Relaxed structures from a DFT study of Re on Zn's site in MgZnO2 (Pmc21)

They can include metastable forms and reference structures, such as a clean host or a free molecule. Learned potentials proposed many of the starting structures, and made any amorphous part.

A periodic cell (Mg40O80ReZn39, charge +1, atomic moments summing to 1.8 μB), relaxed in r2SCAN with forces of up to 0.14 eV/Å left:
160
Lattice="13.0582 0 0 6.5291 5.614 -10.3053 6.5291 11.228 5.1527" pbc="T T T"
Mg 6.545 4.533 -7.778
Mg 9.776 4.534 -7.775
Mg 13.068 10.263 -7.753
Mg 16.311 10.264 -7.752
Mg 9.881 10.386 -7.781
Mg 19.496 10.389 -7.78
Mg 13.05 4.651 -7.741
Mg 16.331 4.654 -7.742
Zn 11.405 7.475 -7.73
Zn 14.689 7.467 -7.731
Zn 17.98 7.476 -7.735
Re 8.163 7.724 -7.346
O 6.6 6.391 -7.171
O 9.724 6.392 -7.164
O 11.415 9.363 -7.158
O 14.689 9.352 -7.155
O 17.963 9.363 -7.159
O 13.06 12.139 -7.159
O 16.319 12.14 -7.159
O 13.032 6.527 -7.134
O 16.35 6.53 -7.136
O 21.217 9.628 -7.146
O 19.563 12.218 -7.141
O 22.871 12.216 -7.141
Zn 4.886 3.722 -5.154
Zn 8.16 3.699 -5.171
Zn 11.434 3.722 -5.156
Zn 14.694 3.752 -5.165
Mg 6.494 6.508 -5.175
Mg 9.83 6.507 -5.169
Mg 13.062 6.558 -5.16
Mg 16.321 6.561 -5.161
Zn 11.43 9.359 -5.161
Zn 14.687 9.357 -5.161
Zn 17.944 9.36 -5.162
Mg 13.059 12.179 -5.184
Mg 16.322 12.178 -5.184
Mg 19.571 12.237 -5.171
Mg 22.866 12.235 -5.17
Zn 14.693 14.939 -5.202
Zn 17.945 14.985 -5.177
Zn 21.214 14.991 -5.166
Zn 24.485 14.984 -5.178
Zn 8.155 9.502 -5.014
O 8.162 7.525 -4.867
O 6.537 4.663 -4.558
O 9.786 4.661 -4.556
O 13.058 4.689 -4.552
O 16.325 4.692 -4.55
O 11.419 7.47 -4.603
O 14.691 7.471 -4.587
O 17.965 7.471 -4.604
O 13.055 10.309 -4.567
O 16.321 10.309 -4.567
O 9.822 10.358 -4.552
O 19.551 10.361 -4.552
O 11.446 13.104 -4.576
O 14.691 13.068 -4.586
O 17.933 13.106 -4.576
O 21.219 13.102 -4.579
O 13.077 15.907 -4.579
O 16.302 15.912 -4.576
O 19.576 15.924 -4.558
O 22.857 15.925 -4.559
Zn 4.881 1.858 -2.551
Zn 8.164 1.855 -2.569
Zn 11.445 1.859 -2.557
Zn 14.693 1.881 -2.577
Mg 6.529 4.625 -2.591
Mg 9.793 4.625 -2.59
Mg 13.063 4.65 -2.58
Mg 16.319 4.652 -2.578
Zn 8.16 7.487 -2.645
Zn 11.433 7.484 -2.604
Zn 14.691 7.483 -2.597
Zn 17.951 7.486 -2.605
Mg 9.813 10.297 -2.573
Mg 13.057 10.261 -2.593
Mg 16.323 10.261 -2.593
Mg 19.566 10.3 -2.573
Zn 14.69 13.021 -2.598
Zn 11.428 13.078 -2.588
Zn 17.956 13.078 -2.587
Zn 21.223 13.119 -2.591
O 6.551 6.53 -2.059
O 9.772 6.531 -2.061
O 8.16 9.362 -2.074
O 8.161 3.741 -1.989
O 4.89 3.751 -1.99
O 11.433 3.751 -1.991
O 14.691 3.752 -1.953
O 13.056 6.531 -2.005
O 16.327 6.533 -2.005
O 11.424 9.357 -2.009
O 14.691 9.361 -2.009
O 17.957 9.358 -2.009
O 13.045 12.121 -1.973
O 16.337 12.121 -1.974
O 9.785 12.158 -1.975
O 19.6 12.16 -1.975
O 14.69 14.892 -1.998
O 11.417 14.958 -1.99
O 17.962 14.957 -1.991
O 21.22 14.996 -1.996
Mg 6.537 6.569 -0.06
Mg 9.789 6.569 -0.062
Mg 6.522 0.958 0.003
Mg 9.802 0.958 0.002
Zn 4.899 3.745 -0.007
Zn 8.164 3.741 -0.003
Zn 11.428 3.745 -0.008
Zn 14.69 3.768 0.022
Mg 13.056 6.6 -0.038
Mg 16.327 6.6 -0.038
Zn 8.164 9.372 -0.033
Zn 11.423 9.373 -0.014
Zn 14.694 9.375 -0.019
Zn 17.964 9.372 -0.013
Mg 9.791 12.197 -0.007
Mg 13.053 12.177 0.001
Mg 16.331 12.176 0
Mg 19.595 12.196 -0.008
Mg 3.235 0.97 0.081
Mg 13.089 0.967 0.078
O 8.163 7.484 0.524
O 11.409 7.48 0.545
O 17.974 7.479 0.547
O 4.888 1.867 0.603
O 8.162 1.858 0.589
O 11.438 1.867 0.599
O 3.273 4.728 0.576
O 6.529 4.707 0.579
O 9.797 4.708 0.579
O 13.051 4.729 0.577
O 14.692 7.485 0.562
O 9.784 10.322 0.586
O 13.055 10.303 0.594
O 16.331 10.303 0.594
O 19.602 10.322 0.587
O 11.421 13.077 0.606
O 14.692 13.059 0.595
O 17.964 13.076 0.603
O 21.223 13.099 0.596
O 1.631 1.923 0.839
Zn 4.931 7.522 2.538
Zn 8.16 7.479 2.521
Zn 11.387 7.525 2.536
Zn 14.689 7.518 2.548
Mg 6.541 10.304 2.574
Mg 9.782 10.306 2.572
Mg 13.055 10.284 2.566
Mg 16.326 10.283 2.567
O 8.162 9.357 3.121
O 11.411 9.392 3.14
O 17.968 9.39 3.14
O 14.69 9.389 3.153
O 13.05 12.148 3.185
O 16.334 12.149 3.184
O 9.767 12.162 3.247
O 19.616 12.163 3.244

A periodic cell (Mg40O80ReZn39, charge -1, atomic moments summing to 1.8 μB), relaxed in r2SCAN with forces of up to 0.19 eV/Å left:
160
Lattice="13.0582 0 0 6.5291 5.614 -10.3053 6.5291 11.228 5.1527" pbc="T T T"
Mg 6.61 4.494 -7.718
Mg 9.766 4.638 -7.667
Mg 13.068 4.657 -7.695
Mg 16.374 4.682 -7.702
Zn 11.489 7.483 -7.709
Zn 14.784 7.472 -7.696
Zn 18.203 7.521 -7.737
Mg 19.531 10.23 -7.742
Mg 9.806 10.256 -7.739
Mg 13.053 10.27 -7.724
Mg 16.271 10.303 -7.725
Re 7.74 7.311 -7.601
O 9.915 6.533 -7.162
O 21.22 9.351 -7.225
O 13.133 6.531 -7.112
O 16.451 6.566 -7.131
O 11.435 9.378 -7.133
O 14.668 9.367 -7.125
O 17.866 9.457 -7.115
O 13.044 12.14 -7.116
O 19.583 12.117 -7.113
O 22.843 12.128 -7.114
O 16.299 12.168 -7.111
O 7.437 5.836 -6.53
Zn 8.112 3.747 -5.172
Mg 9.73 6.56 -5.209
Mg 16.356 6.575 -5.162
Zn 8.137 9.329 -5.19
Zn 11.405 9.334 -5.151
Zn 17.966 9.31 -5.172
Zn 4.893 3.724 -5.1
Zn 11.398 3.737 -5.118
Zn 14.685 3.742 -5.127
Mg 13.05 6.562 -5.149
Zn 14.69 9.351 -5.139
Mg 16.336 12.141 -5.142
Mg 13.043 12.151 -5.143
Mg 19.581 12.162 -5.142
Mg 22.839 12.169 -5.144
Zn 14.709 14.93 -5.113
Zn 17.948 14.963 -5.109
Zn 21.219 14.959 -5.122
Zn 24.482 14.96 -5.125
Mg 6.566 6.499 -4.903
O 9.757 4.693 -4.551
O 11.397 7.45 -4.57
O 14.7 7.456 -4.569
O 9.767 10.294 -4.556
O 14.691 13.024 -4.573
O 13.049 4.691 -4.542
O 16.317 4.701 -4.537
O 17.97 7.451 -4.494
O 13.041 10.28 -4.532
O 16.327 10.275 -4.517
O 19.591 10.293 -4.536
O 11.416 13.066 -4.546
O 17.953 13.069 -4.543
O 21.211 13.072 -4.544
O 13.068 15.88 -4.532
O 16.314 15.909 -4.507
O 19.588 15.908 -4.52
O 22.849 15.907 -4.526
O 6.489 4.598 -4.376
O 8.185 7.523 -4.439
Zn 8.152 1.858 -2.565
Mg 9.761 4.659 -2.58
Mg 13.039 4.662 -2.569
Mg 16.312 4.657 -2.561
Zn 11.393 7.461 -2.589
Zn 14.685 7.465 -2.585
Mg 13.036 10.22 -2.563
Mg 16.339 10.214 -2.552
Mg 9.774 10.262 -2.576
Mg 19.587 10.272 -2.563
Zn 14.715 12.918 -2.58
Zn 11.425 13.068 -2.553
Zn 21.221 13.103 -2.551
Zn 4.873 1.849 -2.527
Zn 11.423 1.864 -2.493
Zn 14.675 1.865 -2.517
Zn 8.175 7.511 -2.478
Zn 17.953 7.47 -2.515
Zn 17.953 13.087 -2.548
Mg 6.515 4.607 -2.443
O 11.402 3.775 -2.004
O 14.673 3.766 -1.974
O 13.044 6.54 -1.976
O 11.393 9.343 -1.971
O 14.683 9.343 -1.973
O 9.786 12.129 -1.95
O 14.756 14.741 -2.005
O 17.967 14.962 -1.962
O 21.253 14.989 -1.971
O 4.854 3.729 -1.937
O 8.17 3.722 -1.934
O 6.535 6.514 -1.934
O 9.788 6.518 -1.927
O 16.31 6.527 -1.948
O 17.979 9.349 -1.94
O 8.152 9.396 -1.919
O 13.031 12.078 -1.948
O 16.37 12.063 -1.933
O 19.596 12.142 -1.94
O 11.454 14.952 -1.948
Mg 6.528 0.939 0.024
Mg 9.766 0.939 0.008
Zn 4.873 3.733 0.044
Zn 8.164 3.72 0.048
Zn 11.38 3.772 -0.005
Zn 14.666 3.813 0.016
Mg 6.523 6.577 0.039
Mg 9.781 6.589 0.034
Mg 13.035 6.593 -0.002
Mg 16.314 6.59 0.018
Zn 11.397 9.363 0.023
Zn 14.676 9.358 0.017
Zn 17.966 9.377 0.047
Mg 9.776 12.178 0.025
Mg 13.045 12.17 0.026
Mg 16.32 12.178 0.039
Mg 19.576 12.195 0.035
Mg 3.258 0.967 0.117
Zn 8.148 9.396 0.066
Mg 13.025 0.989 0.157
O 11.338 1.911 0.504
O 8.149 1.841 0.618
O 4.921 1.862 0.602
O 3.263 4.727 0.609
O 6.52 4.698 0.609
O 9.755 4.729 0.621
O 13.019 4.732 0.591
O 8.147 7.499 0.611
O 11.413 7.489 0.617
O 14.675 7.476 0.599
O 17.948 7.485 0.609
O 13.043 10.295 0.629
O 16.31 10.296 0.629
O 11.406 13.06 0.628
O 14.677 13.07 0.606
O 17.948 13.084 0.645
O 21.212 13.089 0.634
O 1.652 1.964 0.677
O 9.789 10.324 0.668
O 19.576 10.338 0.681
Zn 4.884 7.482 2.599
Zn 8.143 7.5 2.604
Zn 11.426 7.473 2.609
Zn 14.673 7.459 2.586
Mg 9.789 10.285 2.644
Mg 13.049 10.257 2.603
Mg 16.308 10.252 2.597
Mg 6.52 10.3 2.661
O 14.679 9.342 3.187
O 8.153 9.37 3.2
O 11.42 9.358 3.202
O 17.943 9.359 3.191
O 13.048 12.127 3.203
O 16.299 12.116 3.185
O 9.771 12.149 3.275
O 19.589 12.16 3.292

A periodic cell (Mg40O80ReZn39, atomic moments summing to 2.8 μB), relaxed in r2SCAN:
160
Lattice="13.0582 0 0 6.5291 5.614 -10.3053 6.5291 11.228 5.1527" pbc="T T T"
Zn 18.135 7.592 -7.845
Mg 19.508 10.297 -7.77
Mg 6.584 4.469 -7.712
Mg 9.786 4.634 -7.698
Mg 13.072 4.67 -7.721
Mg 16.372 4.696 -7.731
Zn 11.451 7.477 -7.711
Zn 14.763 7.486 -7.726
Mg 9.803 10.277 -7.742
Mg 13.044 10.272 -7.749
Mg 16.269 10.314 -7.73
Re 7.7 7.418 -7.636
O 9.823 6.537 -7.178
O 16.467 6.595 -7.179
O 21.19 9.354 -7.222
O 13.111 6.546 -7.134
O 11.418 9.374 -7.145
O 14.665 9.374 -7.145
O 17.879 9.463 -7.121
O 13.038 12.142 -7.136
O 22.835 12.143 -7.13
O 16.294 12.181 -7.125
O 19.576 12.151 -7.126
O 7.158 5.975 -6.599
Zn 8.132 3.733 -5.16
Zn 14.701 3.762 -5.165
Mg 9.771 6.57 -5.201
Mg 13.071 6.578 -5.167
Mg 16.375 6.593 -5.202
Zn 17.951 9.345 -5.161
Zn 11.42 9.352 -5.156
Zn 14.689 9.361 -5.154
Mg 13.046 12.168 -5.163
Mg 16.322 12.172 -5.154
Mg 19.577 12.19 -5.155
Mg 22.845 12.197 -5.159
Zn 4.893 3.722 -5.112
Zn 11.408 3.753 -5.145
Zn 8.147 9.364 -5.128
Zn 14.689 14.959 -5.134
Zn 17.942 14.974 -5.13
Zn 21.212 14.974 -5.143
Zn 24.482 14.98 -5.148
Mg 6.579 6.469 -4.802
O 9.764 4.707 -4.569
O 13.06 4.705 -4.573
O 16.329 4.723 -4.566
O 11.419 7.467 -4.585
O 14.722 7.469 -4.591
O 9.779 10.316 -4.573
O 19.589 10.315 -4.554
O 11.425 13.091 -4.565
O 14.679 13.064 -4.579
O 17.946 13.087 -4.557
O 21.212 13.089 -4.566
O 22.85 15.923 -4.553
O 8.203 7.524 -4.483
O 17.991 7.47 -4.534
O 13.047 10.299 -4.545
O 16.319 10.303 -4.537
O 13.06 15.94 -4.516
O 16.303 15.926 -4.526
O 19.58 15.922 -4.542
O 6.509 4.566 -4.379
Zn 8.15 1.86 -2.588
Zn 14.686 1.88 -2.569
Mg 9.77 4.666 -2.598
Mg 13.049 4.675 -2.606
Mg 16.317 4.669 -2.592
Zn 11.414 7.478 -2.595
Zn 14.696 7.479 -2.601
Mg 13.046 10.245 -2.573
Mg 16.332 10.244 -2.569
Mg 9.784 10.277 -2.589
Mg 19.586 10.289 -2.575
Zn 14.713 12.977 -2.589
Zn 11.418 13.068 -2.572
Zn 17.957 13.098 -2.562
Zn 21.223 13.122 -2.576
Zn 4.87 1.851 -2.547
Zn 11.416 1.874 -2.544
Zn 8.199 7.518 -2.496
Zn 17.939 7.487 -2.543
Mg 6.519 4.585 -2.44
O 11.416 3.782 -2.038
O 14.678 3.772 -1.995
O 6.54 6.517 -2
O 13.057 6.546 -1.998
O 16.316 6.531 -1.963
O 8.156 9.4 -1.958
O 11.402 9.359 -1.989
O 14.688 9.354 -1.992
O 17.972 9.363 -1.975
O 9.781 12.14 -1.973
O 13.04 12.109 -1.967
O 16.359 12.097 -1.957
O 19.6 12.158 -1.968
O 14.753 14.814 -1.993
O 11.432 14.948 -1.96
O 17.974 14.979 -1.984
O 21.256 15.01 -2.001
O 4.845 3.731 -1.948
O 8.187 3.723 -1.948
O 9.803 6.526 -1.95
Zn 11.387 3.795 -0.052
Mg 9.748 0.945 -0.032
Mg 6.515 0.953 0.009
Mg 13.002 0.994 0.046
Zn 4.87 3.741 0.03
Zn 8.175 3.731 0.032
Zn 14.67 3.845 -0.027
Mg 6.526 6.582 -0.009
Mg 9.786 6.593 0.017
Mg 13.041 6.612 -0.027
Mg 16.315 6.592 0.004
Zn 8.151 9.398 0.036
Zn 11.402 9.376 0.009
Zn 14.684 9.368 0.001
Zn 17.964 9.373 0.014
Mg 9.777 12.184 -0.001
Mg 13.045 12.176 0.009
Mg 16.327 12.181 0.015
Mg 19.581 12.209 0.004
Mg 3.258 0.971 0.083
O 11.335 1.917 0.442
O 4.901 1.869 0.602
O 8.141 1.852 0.595
O 3.253 4.725 0.607
O 6.519 4.705 0.577
O 9.771 4.732 0.612
O 13.025 4.743 0.569
O 8.145 7.501 0.582
O 11.415 7.497 0.597
O 14.679 7.484 0.585
O 17.955 7.483 0.583
O 9.784 10.329 0.643
O 13.047 10.303 0.61
O 16.32 10.3 0.603
O 19.577 10.343 0.63
O 11.404 13.062 0.613
O 14.683 13.065 0.587
O 17.952 13.1 0.607
O 21.218 13.109 0.596
O 1.626 1.969 0.697
Zn 4.883 7.488 2.574
Zn 8.133 7.502 2.581
Zn 11.408 7.499 2.587
Zn 14.671 7.487 2.573
Mg 9.777 10.292 2.62
Mg 13.047 10.273 2.584
Mg 16.311 10.258 2.571
Mg 19.576 10.3 2.603
O 8.14 9.378 3.182
O 11.412 9.378 3.183
O 14.679 9.364 3.169
O 17.95 9.368 3.17
O 13.044 12.143 3.189
O 16.306 12.125 3.151
O 19.595 12.166 3.225
O 9.758 12.159 3.256

A periodic cell (Mg40O80ReZn39, charge +2, atomic moments summing to 1 μB), relaxed in r2SCAN with forces of up to 0.18 eV/Å left:
160
Lattice="13.0582 0 0 6.5291 5.614 -10.3053 6.5291 11.228 5.1527" pbc="T T T"
Mg 6.515 4.54 -7.778
Mg 9.807 4.57 -7.772
Zn 11.524 7.515 -7.77
Zn 17.836 7.519 -7.77
Mg 9.871 10.355 -7.767
Mg 19.53 10.355 -7.764
Mg 13.061 4.644 -7.728
Mg 16.317 4.643 -7.725
Zn 14.683 7.471 -7.719
Mg 13.075 10.273 -7.722
Mg 16.317 10.273 -7.717
Re 8.117 7.523 -7.364
O 6.53 6.475 -7.157
O 9.787 6.507 -7.175
O 21.238 9.401 -7.203
O 13.048 6.517 -7.105
O 16.324 6.517 -7.103
O 11.417 9.361 -7.14
O 14.695 9.351 -7.134
O 17.982 9.356 -7.138
O 13.063 12.149 -7.148
O 16.318 12.149 -7.146
O 19.589 12.17 -7.113
O 22.853 12.17 -7.114
Zn 14.687 3.745 -5.15
Mg 13.064 12.196 -5.166
Mg 16.319 12.197 -5.164
Zn 14.692 14.953 -5.196
Zn 17.956 14.982 -5.169
Zn 24.475 14.983 -5.17
Zn 4.876 3.723 -5.126
Zn 8.159 3.717 -5.149
Zn 11.44 3.726 -5.128
Mg 6.458 6.517 -5.095
Mg 9.849 6.526 -5.131
Mg 13.068 6.558 -5.13
Mg 16.301 6.558 -5.126
O 8.147 7.5 -5.142
Zn 11.452 9.364 -5.142
Zn 14.688 9.362 -5.139
Zn 17.934 9.365 -5.137
Mg 19.578 12.224 -5.141
Mg 22.865 12.221 -5.142
Zn 21.217 14.98 -5.146
Zn 8.164 9.458 -4.989
O 11.426 7.48 -4.571
O 14.685 7.482 -4.561
O 17.942 7.48 -4.569
O 13.059 10.324 -4.552
O 16.323 10.323 -4.555
O 11.442 13.107 -4.559
O 14.691 13.093 -4.562
O 17.943 13.106 -4.558
O 21.222 13.094 -4.555
O 13.07 15.921 -4.565
O 16.309 15.919 -4.564
O 6.53 4.675 -4.54
O 9.787 4.686 -4.549
O 13.059 4.691 -4.53
O 16.317 4.691 -4.53
O 9.815 10.329 -4.546
O 19.571 10.33 -4.548
O 19.581 15.926 -4.542
O 22.855 15.927 -4.54
Zn 4.888 1.855 -2.553
Zn 8.165 1.861 -2.569
Zn 11.438 1.857 -2.561
Zn 14.695 1.866 -2.588
Mg 6.527 4.617 -2.571
Mg 9.798 4.624 -2.578
Mg 13.069 4.643 -2.562
Mg 16.312 4.644 -2.56
Zn 11.461 7.495 -2.572
Zn 14.686 7.494 -2.574
Zn 17.92 7.496 -2.569
Mg 9.827 10.296 -2.56
Mg 13.066 10.282 -2.572
Mg 16.32 10.281 -2.575
Mg 19.561 10.299 -2.561
Zn 11.433 13.09 -2.568
Zn 14.7 13.073 -2.572
Zn 17.962 13.097 -2.568
Zn 21.228 13.105 -2.566
Zn 8.162 7.481 -2.267
O 4.89 3.746 -1.983
O 8.165 3.749 -1.976
O 11.432 3.747 -1.983
O 6.523 6.52 -2.012
O 9.799 6.522 -2.008
O 13.062 6.521 -1.98
O 16.316 6.524 -1.982
O 8.164 9.377 -2.043
O 11.434 9.364 -1.988
O 14.693 9.37 -1.991
O 17.954 9.366 -1.989
O 16.333 12.15 -1.965
O 9.798 12.153 -1.969
O 13.062 12.152 -1.963
O 19.595 12.156 -1.97
O 11.417 14.976 -1.966
O 14.693 14.98 -1.987
O 17.96 14.983 -1.967
O 21.218 14.983 -1.979
O 14.691 3.729 -1.942
Mg 6.536 0.946 -0.011
Mg 9.79 0.946 -0.011
Mg 3.253 0.959 0.05
Mg 13.074 0.961 0.037
Zn 4.902 3.746 -0.01
Zn 8.168 3.734 0.009
Zn 11.428 3.745 -0.01
Zn 14.694 3.746 0.024
Mg 6.501 6.545 0.006
Mg 9.825 6.544 0.009
Mg 13.07 6.581 -0.014
Mg 16.313 6.583 -0.016
Zn 8.166 9.393 0.026
Zn 11.439 9.36 0.011
Zn 14.696 9.363 0
Zn 17.951 9.361 0.01
Mg 9.798 12.192 0.001
Mg 13.059 12.18 0.013
Mg 16.328 12.18 0.01
Mg 19.589 12.193 0
O 8.163 7.468 0.5
O 4.899 1.862 0.589
O 8.164 1.852 0.604
O 11.43 1.858 0.595
O 3.268 4.702 0.596
O 6.53 4.684 0.611
O 9.804 4.683 0.616
O 13.062 4.7 0.599
O 11.435 7.469 0.581
O 14.692 7.476 0.592
O 17.95 7.47 0.579
O 9.798 10.316 0.598
O 13.063 10.307 0.602
O 16.326 10.308 0.602
O 19.59 10.317 0.596
O 11.426 13.079 0.61
O 14.694 13.083 0.595
O 17.961 13.082 0.606
O 21.223 13.09 0.591
O 1.633 1.869 0.828
Zn 8.161 7.483 2.527
Zn 4.906 7.509 2.573
Zn 11.417 7.505 2.573
Zn 14.691 7.514 2.578
Mg 6.531 10.292 2.579
Mg 9.795 10.291 2.581
Mg 13.062 10.278 2.572
Mg 16.32 10.279 2.571
O 8.162 9.357 3.125
O 11.424 9.379 3.154
O 14.692 9.38 3.173
O 17.958 9.382 3.154
O 13.059 12.147 3.18
O 16.329 12.148 3.181
O 9.774 12.155 3.232
O 19.609 12.157 3.225

A periodic cell (Mg40O80ReZn39, charge +4, atomic moments summing to 1 μB), relaxed in r2SCAN with forces of up to 0.32 eV/Å left:
160
Lattice="13.0582 0 0 6.5291 5.614 -10.3053 6.5291 11.228 5.1527" pbc="T T T"
O 8.163 7.365 -9.314
Mg 6.519 4.493 -7.805
Mg 9.803 4.486 -7.807
Zn 11.67 7.588 -7.817
Zn 17.711 7.587 -7.811
Mg 9.917 10.396 -7.77
Mg 19.463 10.395 -7.768
Mg 13.061 4.635 -7.734
Mg 16.315 4.638 -7.735
Zn 14.687 7.472 -7.717
Mg 13.086 10.295 -7.713
Mg 16.291 10.295 -7.709
Re 8.163 7.507 -7.415
O 21.219 9.299 -7.366
O 6.628 6.524 -7.188
O 9.693 6.519 -7.19
O 13.07 12.167 -7.162
O 16.312 12.168 -7.161
O 13.054 6.508 -7.098
O 16.322 6.51 -7.097
O 14.688 9.346 -7.131
O 11.415 9.364 -7.134
O 17.963 9.365 -7.132
O 19.591 12.177 -7.104
O 22.851 12.177 -7.104
O 8.162 7.54 -5.337
Zn 8.159 3.696 -5.161
Zn 14.692 3.747 -5.172
Mg 13.067 12.212 -5.174
Mg 16.315 12.213 -5.172
Zn 14.686 14.956 -5.24
Zn 17.975 14.98 -5.183
Zn 24.463 14.981 -5.178
Zn 4.879 3.726 -5.145
Zn 11.439 3.721 -5.14
Mg 13.076 6.556 -5.123
Mg 16.302 6.56 -5.121
Zn 11.479 9.368 -5.127
Zn 14.687 9.361 -5.133
Zn 17.899 9.369 -5.125
Mg 19.578 12.223 -5.132
Mg 22.863 12.224 -5.131
Zn 21.218 14.978 -5.145
Mg 6.463 6.528 -5.049
Mg 9.858 6.525 -5.048
Zn 8.163 9.438 -4.719
O 6.544 4.688 -4.562
O 9.776 4.686 -4.56
O 13.058 4.688 -4.552
O 16.321 4.691 -4.553
O 11.43 7.484 -4.577
O 14.688 7.483 -4.561
O 17.949 7.486 -4.574
O 13.065 10.34 -4.56
O 16.311 10.339 -4.561
O 11.442 13.112 -4.565
O 14.69 13.116 -4.573
O 17.941 13.111 -4.565
O 21.22 13.092 -4.558
O 13.074 15.924 -4.574
O 16.305 15.922 -4.576
O 9.822 10.31 -4.548
O 19.559 10.309 -4.549
O 19.58 15.933 -4.544
O 22.856 15.934 -4.545
Zn 4.898 1.852 -2.59
Zn 8.164 1.861 -2.576
Zn 11.431 1.852 -2.585
Zn 14.692 1.851 -2.623
Mg 6.531 4.614 -2.587
Mg 9.792 4.612 -2.584
Mg 13.056 4.641 -2.599
Mg 16.323 4.644 -2.599
Zn 11.475 7.493 -2.564
Zn 14.686 7.495 -2.573
Zn 17.906 7.495 -2.56
Mg 13.072 10.283 -2.575
Mg 16.307 10.284 -2.575
Zn 11.435 13.095 -2.575
Zn 14.69 13.052 -2.587
Zn 17.957 13.092 -2.574
Zn 21.225 13.109 -2.574
Mg 9.855 10.309 -2.536
Mg 19.526 10.308 -2.537
Zn 8.162 7.472 -2.085
O 8.161 9.38 -2.125
O 4.889 3.742 -2.005
O 8.161 3.749 -1.973
O 11.434 3.741 -1.999
O 14.69 3.723 -1.967
O 6.511 6.514 -2.016
O 9.81 6.512 -2.016
O 13.067 6.504 -1.982
O 16.31 6.507 -1.983
O 11.446 9.355 -1.992
O 14.69 9.363 -1.99
O 17.933 9.358 -1.989
O 9.8 12.165 -1.985
O 13.056 12.152 -1.97
O 16.328 12.154 -1.972
O 19.589 12.164 -1.985
O 11.42 14.99 -1.977
O 14.689 14.974 -1.993
O 17.959 14.986 -1.973
O 21.219 14.985 -1.992
Zn 4.921 3.747 -0.054
Zn 14.693 3.962 -0.076
Mg 3.306 0.922 -0.012
Mg 6.548 0.942 -0.028
Mg 9.776 0.944 -0.025
Mg 13.017 0.924 -0.007
Zn 8.165 3.734 0.006
Zn 11.407 3.749 -0.047
Mg 6.476 6.534 0.015
Mg 9.847 6.535 0.015
Mg 13.061 6.605 -0.021
Mg 16.322 6.606 -0.022
Zn 8.156 9.415 0.011
Zn 11.445 9.362 0.009
Zn 14.693 9.36 0
Zn 17.931 9.362 0.013
Mg 9.8 12.205 -0.02
Mg 13.06 12.175 0.003
Mg 16.323 12.176 0.003
Mg 19.584 12.206 -0.021
O 8.162 7.466 0.428
O 4.89 1.863 0.588
O 8.161 1.855 0.612
O 11.433 1.865 0.593
O 3.273 4.694 0.603
O 6.52 4.675 0.621
O 9.805 4.677 0.624
O 13.054 4.694 0.605
O 11.437 7.473 0.589
O 14.691 7.463 0.596
O 17.946 7.474 0.59
O 9.793 10.322 0.557
O 13.063 10.305 0.599
O 16.317 10.308 0.602
O 19.583 10.324 0.56
O 11.428 13.087 0.589
O 14.691 13.079 0.593
O 17.956 13.085 0.593
O 21.221 13.094 0.574
Zn 8.163 7.497 2.502
Mg 9.797 10.292 2.54
Mg 19.582 10.294 2.542
Zn 4.906 7.529 2.581
Zn 11.421 7.526 2.578
Zn 14.693 7.53 2.581
Mg 13.065 10.282 2.565
Mg 16.314 10.284 2.569
O 8.16 9.369 3.088
O 11.419 9.395 3.148
O 14.69 9.387 3.178
O 17.96 9.397 3.151
O 9.773 12.159 3.205
O 13.054 12.153 3.173
O 16.33 12.155 3.176
O 19.612 12.159 3.21
